Computed values

According to r2SCAN, Rh2Pd2CdZn3 [P4/mmm] has a magnetic moment per atom of 0.00 Bohr magnetons per atom.
At the r2SCAN level, Ti4Si [C2/m] (remark: the magnetic order is undecided) shows a magnetic moment per atom of 0.02 Bohr magnetons per atom.
According to r2SCAN+rVV10, Pt2O2(SeO3) [Cmc2_1] (remark: the magnetic order is undecided) has a magnetic moment per atom of 0.07 Bohr magnetons per atom.
According to r2SCAN+U+rVV10, CrSbF10 [P2_1/c] (remark: the magnetic order is undecided) has a magnetic moment per atom of 0.08 Bohr magnetons per atom.
At the r2SCAN level, Ir2MnGa [P4/mmm] shows a magnetic moment per atom of 0.00 Bohr magnetons per atom.
According to r2SCAN, CaZnUO5 [P21/m] has a magnetic moment per atom of 0.00 Bohr magnetons per atom.
At the r2SCAN+rVV10 level, Mg4HgO5 [P63/mmc] shows a magnetic moment per atom of 0.00 Bohr magnetons per atom.
According to r2SCAN, Sr3Er2Ru12O36 [R-3m] (remark: 4f moments left out) has a magnetic moment per atom of 0.00 Bohr magnetons per atom.
At the r2SCAN+D4 level, La4SbO4I [Cmmm] shows a magnetic moment per atom of 0.00 Bohr magnetons per atom.
According to r2SCAN, AlGe4 [I4_1/a] has a magnetic moment per atom of 0.00 Bohr magnetons per atom.
At the r2SCAN level, CoTe [F-43m] shows a magnetic moment per atom of 0.00 Bohr magnetons per atom.
At the r2SCAN+rVV10 level, CuCrVSe4 [Imma] shows a magnetic moment per atom of 0.60 Bohr magnetons per atom.
At the r2SCAN level, Ti5Fe6Ga [Cmmm] shows a magnetic moment per atom of 0.00 Bohr magnetons per atom.
According to r2SCAN, Mn2GaSi [P4/mmm] has a magnetic moment per atom of 0.00 Bohr magnetons per atom.
At the r2SCAN level, BaMgMoO5 [P63/mmc] shows a magnetic moment per atom of 0.00 Bohr magnetons per atom.
At the r2SCAN level, La3Ag3Al2 [P4/mmm] shows a magnetic moment per atom of 0.00 Bohr magnetons per atom.